First-principles data

formula, symmetry, system, functional, remark, result
Si_Hf near the interface of amorphous SiO2 capped with orthorhombic Hf0.5Zr0.5O2(100), -, "6.3 Å inside o-Hf0.5Zr0.5O2 from interface #1, site with 7 O neighbours", TASK, one site in one model; involves a charge at which the stack's own anions bond to each other; the same calculation in HSE06 missed its lab check, transition level above valence band of orthorhombic Hf0.5Zr0.5O2 (+2/0) 0.29 eV
aqueous oxidation of the Si-Si bond of SiH(OSiH3)(SiH3)-SiH3 (a cluster model of silicon's native oxide) by H2SO5, -, "3 extra explicit H2O, preassociated etchant at 1 mol/L, multistep oxidation", PBE0-D3(BJ)/SMD//B3LYP-D4, this method missed its lab check; the change with temperature is unreliable, "log10 of the Eyring rate per bond in s⁻¹ (80 °C, 1 mol/L of preassociated etchant) -4.0; log10 of the Eyring rate per bond in s⁻¹ (130 °C, 1 mol/L of preassociated etchant) -3.0"
cubic SeZn, -, "vacant Zn site (Va_Zn), total spin moment of 0 μB in the 0 charge state and 1 μB in the -1 charge state, with a metastable structure in the -1 charge state", HSE, one vibration describes it poorly; from an extrapolated curve; such values missed their lab check, "Huang Rhys factor (charge 0, from the geometry of charge -1) 37"
tetragonal (P42/nmc) ZrO2 with Al on 12.5% of the cation sites and compensating vacancies on 3.12% of the O sites, -, "clamped to the polar phase's (111) plane at +2% biaxial strain, in its own lowest orientation, one quasi-random Zr28Al4O62 cell", HSE06 on r2SCAN+rVV10 geometries, "not checked against measurements; the polar phase is strongly distorted; the tetragonal cell is distorted, and is tetragonal only on average", highest filled level relative to the polar Pca21 film's (aligned at the anions) 0.00 eV; lowest empty level relative to the polar Pca21 film's (aligned at the anions) 0.01 eV
Al3InP4, "P-43m, #215", "C substitutional on In (C_In), chemically ordered alloy", G0W0@r2SCAN + r2SCAN relaxation energies, a charge may not be stable; the host's gap may be too narrow; not converged with the cell's size; not checked against measurements, transition level above valence band (+1/0) 1.81 eV; transition level above valence band (0/-1) 1.91 eV
bare m-HfO2(-111) surface, -, "one impact of a neutral 25 eV Ar atom, θ = 55°, impact parameters 1.80 Å to Hf at 1.2 Å below the top and 1.58 Å to O at 0.4 Å below the top, T = 0 K", r2SCAN molecular dynamics, "one trajectory, not a mean", "greatest depth of the Ar (below the host's highest atom, negative above it) -0.47 Å; closest approach of the projectile to any Hf atom 2.01 Å; closest approach of the projectile to any O atom 1.69 Å; greatest recoil energy of any of the slab's O atoms 7.86 eV; greatest recoil energy of any of the slab's Hf atoms 0.76 eV"
alpha-quartz GeO2, P3121, "Hf on Ge's site next to P on Ge's site, charge 0, spin 1/2, about C1 symmetry, nucleus: O with 2 Ge at 1.73 to 1.77 Å, 1.77 Å from the atom with the most spin", PBEsol on HSE06 geometries, this charge is never the stable one, isotropic ¹⁷O hyperfine coupling a -101 MHz; axial ¹⁷O hyperfine coupling b (A∥ = a + 2b) -11.9 MHz; quadrupole coupling eQVzz/h of ¹⁷O -7.35 MHz; net spin on the atom (in its Voronoi cell) 0.083 electrons
aqueous [Y(H3SiO4)(OH)(H2O)6]⁺, -, "square antiprismatic, singlet, ligand bound by 1 O, protonated at O ×3; ligand, in any protonation state: silicate", ωB97M-V/SMD//B3LYP-D4 with no outer waters, -, HOMO energy -10.338 eV; LUMO energy (may be a diffuse state) 0.393 eV; continuum solvation energy -427.7 kJ/mol; dipole moment (about the center of mass) 18.42 D